DFT results

## m-HfO2, interstitial O, global-minimum configuration found for each charge state
DD-r²SCAN results
remark: the supercell may bias an open shell's anisotropy; not checked against measurements
lowest principal value of the elastic dipole (positive if it expands the crystal) (charge +1, Fermi level at the valence band top): 0.9 eV
middle principal value of the elastic dipole (positive if it expands the crystal) (charge +1, Fermi level at the valence band top): 11.6 eV
highest principal value of the elastic dipole (positive if it expands the crystal) (charge +1, Fermi level at the valence band top): 14.1 eV

## zinc-blende SiC, complex formed by a C monovacancy and B replacing Si, global-minimum configuration found for each charge state
r2SCAN results
remark: not checked against measurements
lowest principal value of the elastic dipole (positive if it expands the crystal) (charge +1, Fermi level at the valence band top): -15.0 eV
middle principal value of the elastic dipole (positive if it expands the crystal) (charge +1, Fermi level at the valence band top): -15.0 eV
highest principal value of the elastic dipole (positive if it expands the crystal) (charge +1, Fermi level at the valence band top): 2.1 eV

## theta-Al2O3, complex formed by an Al monovacancy and Ge replacing Al, in the lowest-energy configuration along its migration path
HSE06 results
remark: not checked against measurements
lowest principal value of the elastic dipole (positive if it expands the crystal) (charge -2, Fermi level at the valence band top): -11.1 eV
middle principal value of the elastic dipole (positive if it expands the crystal) (charge -2, Fermi level at the valence band top): 8.1 eV
highest principal value of the elastic dipole (positive if it expands the crystal) (charge -2, Fermi level at the valence band top): 9.3 eV

## wurtzite GaN, F at an interstitial site, global-minimum configuration found for each charge state
HSE06 results
remark: not checked against measurements
lowest principal value of the elastic dipole (positive if it expands the crystal) (charge -1, Fermi level at the valence band top): 9.4 eV
middle principal value of the elastic dipole (positive if it expands the crystal) (charge -1, Fermi level at the valence band top): 9.4 eV
highest principal value of the elastic dipole (positive if it expands the crystal) (charge -1, Fermi level at the valence band top): 12.0 eV